Simulation summary

PBEsol run on Y2InSn2 [#127], neutral antisite Y on the In sublattice (Y_{In}), simulation box of 30 atoms finished: DOS within ~0.4 eV of EF = 0.588 states/eV per atom
BLYP run on Ta4VMoC4 [#2], Zr incorporated on the Ta sublattice (Zr_{Ta}) (site 2 of 2), 1-in-12 replacement (remark: doubtful: it includes the strain energy of another functional's geometry) finished: substitution energy = -0.23 eV
optB88-vdW run on CaAl3Ge [#1], neutral antisite Al on the Ge sublattice (Al_{Ge}), simulation box of 25 atoms finished: DOS within ~0.4 eV of EF = 0.402 states/eV per atom
HSE06 run on BiMnO3 [Pnma], (001) surface, 10.8 Å film finished: ionisation energy = 5.66 eV
r2SCAN+SOC run on CaLa9Y2 [#123], neutral antisite Ca on the La sublattice (Ca_{La}) (site 1 of 4), simulation box of 24 atoms finished: DOS within ~0.4 eV of EF = 1.427 states/eV per atom
r2SCAN run on CoCrP2(110) [#26], 8.2 Å thick film finished: surface energy = 1.43 J/m²
PET-OMat-S (machine-learned potential) run on Hf4PdGa [#124], In incorporated on the Pd sublattice (In_{Pd}), 1-in-4 replacement finished: substitution energy = 1.70 eV
HSE06 run on CsRbH2BrCl3 [#5] finished: mass per unit volume = 2.741 g/cm^3, average distance from each atom to its closest neighbor = 2.060 angstrom, lattice parameter along the a axis = 8.915 angstrom, unit cell dimension b = 10.48 angstrom, lattice constant c = 6.873 angstrom, β (conventional cell) = 129.9 deg
AM05 run on CoPtCu2(100) [#139], 3.6 Å thick film (remark: doubtful: it includes the strain energy of another functional's geometry) finished: surface energy = 2.35 J/m²
PBEsol run on MgScCu2 [P63/mmc] finished: formation energy from the elements = -0.18 eV atom⁻¹
HSE06 run on Ti7Ni6(10-11) [#166], 4.1 Å thick film (remark: doubtful: it includes the strain energy of another functional's geometry) finished: surface energy = 2.38 J/m²
r2SCAN run on NbAl5 [#15], W incorporated on the Nb sublattice (W_{Nb}), 1-in-6 replacement finished: lattice parameter along the a axis = 8.627 angstrom, unit cell dimension b = 4.985 angstrom, lattice constant c = 9.291 angstrom, average distance from the dopant site to its 12 nearest neighbors = 2.795 angstrom, relative change in volume per atom = -1.019 %
MVS run on AlIn4GaP4As2 [Cm] finished: me* = 0.16 m0
r2SCAN run on ZrS [#129], Hf incorporated on the Zr sublattice (Hf_{Zr}), 1-in-16 replacement finished: lattice parameter along the a axis = 3.593 angstrom, lattice constant c = 5.559 angstrom, average distance from the dopant site to its 6 nearest neighbors = 2.652 angstrom, relative change in volume per atom = -0.256 %
r2SCAN run on VNbMo2O10 [P4mm], neutral Mo vacancy, 28-atom cell, from the pure elements (remark: doubtful) finished: ΔEf = 9.02 eV
PET-MAD-S 1.6 (machine-learned potential) run on Mg4AlSn [#123] finished: elastic modulus C44 = 31.13 GPa, Poisson's ratio νH in the Hill approximation = 0.244, polycrystalline longitudinal sound velocity = 5.367 km s⁻¹, polycrystalline shear wave velocity = 3.124 km s⁻¹, θD from elastic constants = 352.6 K